Compound, Functional, Remark, ΔHr at 298 K [eV]
reaction MoO2Cl2(g) + 3/2 HCHO(g) → Mo(s) + 3/2 CO2(g) + 2 HCl(g) + 1/2 H2O(g), ωB97M(2) with measured sublimation enthalpies, the same calculation in ωB97M-V missed its lab check, -0.87
the reaction 4 Zn(C2H5)2(g) + RuCl4(g) → Ru(s) + 4 Zn(C2H5)Cl(g) + 4 C2H4(g) + 2 H2(g), ωB97M(2) with measured sublimation enthalpies, the same calculation in ωB97M-V missed its lab check, -3.52
reaction RhH(PF3)4(g) + 2 SiH3Cl(g) → RhSi(s) + 4 PF3(g) + SiCl2(g) + 7/2 H2(g), ωB97M(2) with measured sublimation enthalpies and rev-vdW-DF2's formation energy of the solid, the same calculation in ωB97M-V missed its lab check, 1.79
reaction PtCl2(CO)2(g) + Si2H6(g) → PtSi(s) + SiCl2(g) + 2 CO(g) + 3 H2(g), ωB97M-V with measured sublimation enthalpies and rev-vdW-DF2's formation energy of the solid, this method missed its lab check, -1.89